Simulation summary

r2SCAN+rVV10 predicts that vacancy-compensated 12.5 cation% Al-doped ZrO<sub>2</sub> in the polar Pca21 structure (3.12% of O sites vacant, layer-by-layer dopant filling of adjoining cation planes stacked along a) (fully relaxed (zero stress), Zr<sub>28</sub>Al<sub>4</sub>O<sub>62</sub> supercell, single ferroelectric domain, Voigt axes 1 ∥ long lattice vector and 3 ∥ P counted from fluorite) (remark: not checked against measurements; the polar phase is strongly distorted) has a C<sub>44</sub> of 67 GPa, a C<sub>55</sub> of 49 GPa and a C<sub>66</sub> of 83 GPa. HSE06 predicts that calcium- and vanadium-codoped wurtzite AlN, with 16.7% and 8.33% of cation sites occupied, respectively (zero stress, single Al<sub>36</sub>Ca<sub>8</sub>V<sub>4</sub>N<sub>48</sub> SQS, monodomain state) (remark: not checked against measurements) has a piezoelectric tensor element e33 of 1.39 C/m2, a piezoelectric tensor element e31 of -0.46 C/m2, a piezoelectric tensor element e15 of -0.35 C/m2 and an e31,f piezoelectric coefficient of a substrate-clamped film of -1.05 C/m2. r²SCAN gives a Ga atom (bonded to 4 O; 3.75 Å from the defect) at interstitial H (charge -1; as a hydroxyl; nearest metals In at 2.4 Å, In at 2.7 Å, In at 2.7 Å, In at 2.8 Å and In at 3.0 Å) in amorphous In-Ga oxide (In:Ga = 1:2) (remark: not checked against measurements; a learned potential made the glass; it may ionize in a larger cell; metals trap two of the electrons, and in HSE06 such forms are almost never as stable as charge +1; includes a lasting rearrangement of the glass; without the cell's charged background, about 0.2 eV higher per unit of positive charge; with the core hole its sign may differ) a ΔE<sub>B</sub>(Ga 1s, initial state) with respect to the pristine-film Ga average of -0.33 eV and an initial-state chemical shift of the Ga 1s XPS binding energy from the same atom's defect-free value of -0.25 eV. r2SCAN on r2SCAN+rVV10 geometries predicts that reacted F2 (split into 2 × F (on Ir)) on clean (111) surface of iridium (θ = 0.98 nm⁻²) (remark: other products may be lower) has a post-adsorption work function φ of 6.23 eV. HSE06 (partly with r2SCAN force constants) + T-matrix and Boltzmann transport gives Pb on In's site in zinc-blende InP [F-43m] (charge +1, no free-carrier scattering) (remark: the same calculation in r2SCAN missed its lab check on dopants that give free carriers; the defect's scattering is probably a little low) a κ<sub>ph</sub> (T = 300 K, n<sub>def</sub> = 1 × 10¹⁷ cm⁻³) of 71.4 W m-1 K-1, a phonon thermal conductivity at 300 K and a defect density of 1 × 10¹⁸ cm⁻³ of 69.1 W m-1 K-1, a κ<sub>lat</sub>(300 K) at a defect concentration of 1×10¹⁹ cm⁻³ of 56.1 W m-1 K-1, a κ<sub>ph</sub> (T = 300 K, N<sub>def</sub> = 1 × 10²⁰ cm⁻³) of 31.4 W m-1 K-1 and a lattice thermal conductivity (LTC) with 1 × 10^21 defects/cm^3 at T = 300 K of 13.6 W m-1 K-1. transition-state theory on r2SCAN+rVV10 predicts that the etch step (*N)Si(OH)3 + HCOOH(g) → *NH + Si(OCHO)(OH)3(g) (HCOOH breaking the last Si-N back bond; once the site has reacted with 2 H2O) on β-Si<sub>3</sub>N<sub>4</sub>(0001) with surface densities of 6.0 NH<sub>2</sub>/nm² and 6.0 NH/nm² (in-plane supercell area: 1.50 nm2) (remark: this method missed its lab check on barriers) has a log10(rate/s⁻¹) per free site, from the gas at 1 Torr and 250 °C of -7.3, a log10(rate/s⁻¹) per free site, from the gas at 1 Torr and 600 °C of -4.3, a log10 of the surface reaction rate constant in s⁻¹ at 25 °C, from the adsorbed state of -15.9, a log10 of the surface reaction rate constant in s⁻¹ at 250 °C, from the adsorbed state of -3.9 and a log10 of the surface reaction rate constant in s⁻¹ at 600 °C, from the adsorbed state of 2.5. r2SCAN+rVV10 on r2SCAN geometries gives an additional iridium atom in the amorphous SiO<sub>2</sub> matrix (in charge state +3, E<sub>F</sub> = (E<sub>VBM</sub> + E<sub>CBM</sub>)/2, averaged over the most favourable site per cell) (remark: not checked against measurements; a learned potential made the glass) a heat of solution relative to bulk Ir of 11.25 eV and an insertion energy relative to an isolated Ir atom of 3.68 eV. HSE06 on r2SCAN geometries predicts that the 102 O atoms in amorphous In-Ga-Zn oxide (In:Ga:Zn = 3:2:1) (defect-free, quenched sample 1) (remark: such values missed their lab check; a learned potential made the glass) has a mean absolute C_Q(¹⁷O) (all sites) of 3.86 MHz, a mean absolute ¹⁷O quadrupolar coupling constant C_Q over the 51 sites coordinated by 3 metal atoms of 4.91 MHz and a mean absolute ¹⁷O quadrupolar coupling constant C_Q over the 50 sites coordinated by 4 metal atoms of 2.77 MHz. r²SCAN predicts that vacancy-mediated migration of Ti in cubic Mo [Im-3m] (substitutional on the Mo site, paired with V_Mo) (remark: this method missed its lab check on differences between solutes) has an activation energy for diffusion including vacancy formation, thermal equilibrium vacancies of 4.60 eV and an E<sub>a</sub> for diffusion at constant c<sub>v</sub> of 1.49 eV. r2SCAN on HSE06 geometries predicts that a Si substitutional on Hf adjacent to an O self-interstitial in baddeleyite-type HfO<sub>2</sub> (charge +1, spin 1/2, about C1 symmetry, nucleus: O with 1 O at 1.32 Å and 2 Hf at 2.20 to 2.53 Å, 1.32 Å from the atom with the most spin) (remark: in a test radical the isotropic part was over 25% off the all-electron value) has a Fermi contact hyperfine coupling a<sub>iso</sub> of ¹⁷O of -40.1 MHz and an A<sub>dip</sub>(¹⁷O) (A∥ = A<sub>iso</sub> + 2A_dip) of -56.9 MHz. B3LYP-D4/C-PCM gives the fourth transition state in the aqueous cleavage of the Si-N bond of Si(NHSiH3)2F-NHSiH3 (a cluster model of silicon nitride) by acid hydrolysis with H3O⁺ (3 further explicit waters, etchant at 1 mol/L, associative path; at this point: Si-N breaks) a d(Si–N) for the bond to the leaving group of 2.612 Å and an imaginary-mode frequency ν<sub>i</sub> (magnitude) of 98 1/cm. rev-vdW-DF2 predicts that the reaction SiH4* → SiH3* + H* on Si-terminated tetragonal WSi2(112) has a Si-H separation at the saddle point for the dissociating bond of 1.80 Å, an abs(ν<sub>imag</sub>) at the TS, rigid slab of 157 1/cm, a transition-state net Bader charge of the adsorbate of -0.34 e and a ΔE<sub>ZPE</sub>‡ for the forward reaction of -0.04 eV. PBE0-D3(BJ)//ωB97X-D3(BJ) gives gaseous Mn(CO) (name: carbonylmanganese) (remark: not checked against measurements) a vertical IE of 7.10 eV, an EA_ad of 0.56 eV and a vertical detachment energy of the anion of 0.84 eV. harmonic transition-state theory on optB88-vdW//rev-vdW-DF2 gives the reaction Al(N(CH3)2)2I* → Al(N(CH3)2)2* + I* on Al-terminated Al3Ta(110) (remark: the same calculation in rev-vdW-DF2 missed its lab check on barriers) a 200 °C forward rate constant, log10(k/s⁻¹) of 8.2, a 300 °C forward rate constant, log10(k/s⁻¹) of 9.0, a 400 °C forward rate constant, log10(k/s⁻¹) of 9.6, a log₁₀(k_−1/s⁻¹), reverse step, per site with θ = 1 for each reacting adsorbate, T = 300 °C of 12.2 and a base-10 logarithm of the reactive sticking coefficient at 300 °C of 0.0. RPBE predicts that tantalum at the Σ3 (111)[1-10] symmetric tilt grain boundary in fcc copper (one solute per 0.66 nm² of boundary area) (remark: the same calculation in r2SCAN missed its lab check) has a segregation energy at the most stable site, relative to a substitutional site in bulk Cu (negative = favorable segregation) of -0.02 eV. r2SCAN+rVV10 gives clean GaSb(110) with adsorbed TiCl<sub>4</sub> (not dissociated, surface concentration 0.63E14 cm-2) a slab deformation energy of 0.15 eV, a ΔE<sub>def</sub> of the adsorbate of 0.64 eV, an interaction energy of adsorbate and substrate frozen in their adsorbed geometries of -1.59 eV, an E<sub>ads</sub>,nl (nonlocal dispersion part of the adsorption energy) of -0.43 eV, a zero-point vibrational energy difference upon adsorption of 0.01 eV and a highest adsorbate harmonic frequency of 473 1/cm.